Calculated properties

Crystal	Space group	Case	Functional	Remark	Result
Si3N4 on (001) silicon	-	Si atom (bonded to 1 N at 1.63 Å, 1 H at 1.83 Å and 2 Si at 2.41 to 2.48 Å; bonded to the added H; 0.6 Å into the Si from the interface) at interstitial H (charge +1; 2.2 Å into the Si from the interface) in a stack	r2SCAN ΔSCF on HSE06 geometries	atoms' shifts narrowly missed their lab check; one small model of the interface; the frozen core made Si's shifts 12% too large in test molecules	binding-energy shift of the Si 2p photoemission line from its mean position in the defect-free Si interior 1.34 eV
Hf in place of one Si atom 5.1 Å below the Si-terminated C49-TiSi2(021) surface	-	axes a < c < b	BEEF-vdW on rescaled rev-vdW-DF2 geometries	the same calculation in rev-vdW-DF2 missed its lab check on pure metals; the real surface would probably be partly covered by its own adatoms	reaction energy ΔE for host + Hf(s) → Hf-substituted host + Si(s) 1.92 eV
TS3 structure on the aqueous-phase pathway for Si–O scission of SiF3-OSiH3 (a molecular model of SiO2) by the OH⁻ anion	-	4 further explicit waters, etchant at 1 mol/L, associative path; at this point: 2 H transfers	B3LYP-D4/C-PCM	-	Si-O bond distance (bond to the leaving group) 1.792 Å; imaginary frequency magnitude 724 cm⁻¹
PtAl2	Fm-3m, No. 225	freestanding nanowire (growth direction [100], diameter 0.58 nm), 9 atoms/cell, cell formula Al6Pt3	PBEsol on rescaled r2SCAN geometries	this method missed its lab check on elements' work functions; counted from a Fermi level inside its gap	work function 4.31 eV
alpha-Al2O3	-	Cr_Al, charge -2, spin 5/2, about C3 symmetry, nucleus: Cr with 3 O at 2.01 Å, part of the defect and with the most spin	DD-PBE0 on HSE06 geometries	-	net unpaired spin inside the atomic Voronoi polyhedron 4.393 electrons
zincblende ZnS	F-43m, No. 216	Mn_i	HSE06	-	minimum Mn–S interatomic distance in charge state +2 2.34 Å; minimum Mn–S interatomic distance in charge state +1 2.29 Å
Si0.5Ge0.5(100)-(2×1), with one H on each dimer atom	-	etch step (*Ge)2(*SiH)Ge• + HCl(g) → (*Ge)2(*SiH)GeCl + H(g) (the dangling bond taking Cl from HCl), 1.22 nm² cell	transition-state theory on HSE06-D3(BJ)//r2SCAN+rVV10	this method missed its lab check on barriers; one random arrangement of the alloy; semilocal DFT tends to lower or remove radicals' barriers	log10 reaction rate (s⁻¹ per free site, from gas, 1 Torr, 25 °C) -8.9; log10 reaction rate (s⁻¹ per free site, from gas, 1 Torr, 250 °C) -3.2; log10 reaction rate (s⁻¹ per free site, from gas, 1 Torr, 600 °C) 0.0; log₁₀ of the surface reaction rate constant k (s⁻¹) from the adsorbed state at 25 °C -3.9; log₁₀ of the surface reaction rate constant k (s⁻¹) from the adsorbed state at 250 °C 3.5; log₁₀ of the surface reaction rate constant k (s⁻¹) from the adsorbed state at 600 °C 7.6
adsorbate-free Ta (110) facet	-	Cl atom (bonded to 3 Ta of the surface; one of 5 alike) of reacted Si2Cl6 (split into ClSi (on Ta), 5 × Cl (on Ta) and Si (on Ta)), coverage 0.81 × 10¹⁴ cm⁻²	r2SCAN on r2SCAN+rVV10 geometries	other products may be lower	ground-state Bader charge of Cl -0.70 e; Cl Bader charge (core-hole state, incl. hole charge) -0.14 e; Bader electron gain ΔN of the adsorbate in response to core ionization (overestimates the transferred charge) 0.55; spread of the Cl 2p3/2 initial-state shifts across like atoms (highest minus lowest) 0.12 eV
Nb3Al	Pm-3n	free-standing 0.77 nm diameter [111] nanowire, 24 atoms per repeat, as Al6Nb18	RPBE on rescaled r2SCAN geometries	not checked against measurements	energy per atom relative to the bulk crystal at 0 K 1.141 eV per atom; excess energy per unit nominal surface area at 0 K 1.98 J m-2
amorphous InGaZnO4 with 6.9 OH per nm²	-	Mo atom (in F4Mo; bonded to 4 F, and to 2 O of the surface) of the adsorbed product of the step O-H* + O-MoF5* → (O)2MoF4* + HF (earlier: MoF6 binds at O-H and loses F as HF), coverage 0.86 per nm²	r2SCAN+rVV10	one small patch, and a learned potential made the glass; the surface is metastable, as it has a lower form; the product may have lower forms	distance from Mo to its nearest bonded F neighbour 1.85 Å; longest Mo–F bond 2.15 Å; shortest Mo(adsorbate)–O(surface) bond length 1.74 Å; largest Mo(adsorbate)–O(surface) bond distance 1.81 Å; vertical offset Δz from the highest non-H atom of the pre-adsorption surface 0.0 Å
Os2Al3	I4/mmm	interstitial N next to a vacancy of Al, vacancy on the 2a Al site	LAK + defect scattering theory	not checked against measurements; spin-orbit coupling would change it; only metastable, as the same atoms are lower as a pair	orientationally averaged specific residual resistivity (dilute limit) 84.0 μΩ cm per at.%
Ti substitution for Ru at the coincidence-lattice interface between RuAl(110) and O-terminated α-quartz SiO2(0001)	-	1 solute per 1.26 nm², 10:6 surface unit cell match, twist angle 0°, SiO2 strain 1.1% and -1%	RPBE	the same calculation in r2SCAN missed its lab check; an idealized interface, with no sites tried inside the SiO2; the partner has distorted; the host has moments that may be an artifact; the interface was relaxed in a higher electronic state; the conductor would break within itself first; the fracture surfaces are metastable; the bare oxygen-rich face may have a lower form	Δ(2γ_int) per solute atom in the Rice-Wang model, solute on the RuAl fracture surface (negative = embrittling) 0.20 eV